LaLiO4V [#129] / r2SCAN+U / crystal density: 5.31 g/cc